At the r2SCAN+rVV10 level, Tl$_2$VO$_4$(AsO$_4$) (I-4) shows a compression modulus of 145 GPa. At the r2SCAN+rVV10 level, ordered Cd$_{0.75}$Zn$_{0.25}$Te (10-10) (P6$_3$mc) shows a surface energy σ of 0.3 J/m2. According to r²SCAN, the (001) surface of Ti9O2N8 (C2/m) has a surface energy σ of 1.1 J/m2. According to r²SCAN, a (100) slab of hafnium technetium silicide HfTcSi$_2$ (Pbam) has a surface energy σ of 2.0 J/m2. At the r²SCAN level, BaNb3O6 (Immm) shows a crystallographic density D$_x$ of 6.44 g cm⁻³, a decomposition energy (negative if stable) of 130 meV/atom, a cohesive energy of 6.59 eV atom⁻¹ and an electronic density of states at the Fermi level N(E$_F$) of 0.23 per eV per atom. At the r²SCAN level, a (011) slab of hafnium titanium silicide HfTi$_2$Si$_6$ (Cmcm) shows a WF of 4.8 eV. At the HSE06 level, Y2AlBN4 (I-4) shows a calculated E$_g$^dir of 2.99 eV and a crystallographic density D$_x$ of 5.08 g cm⁻³. According to r²SCAN, Ca$_3$C$_3$Se (10-12) (P-6m2) (remark: may be polar) has a surface energy σ of 0.9 J/m2. According to r2SCAN+rVV10, InGaTeSe (P6$_3$mc) has a cell volume per atom of 30 Å3/atom. At the r²SCAN level, the zirconium titanium vanadium nitride Zr$_2$TiVN$_4$ (R-3m) shows a cell volume per atom of 11 Å3/atom. At the r2SCAN+rVV10 level, P$_{15}$S$_2$ (P1) shows an elastic shear modulus of 18 GPa and an elastic modulus of 44 GPa. At the r²SCAN level, the lithium holmium telluride LiHoTe$_2$ (I4$_1$/amd) (remark: 4f levels left out) shows a calculated E$_g$^dir of 1.28 eV and a calculated band gap including spin-orbit coupling of 0.98 eV.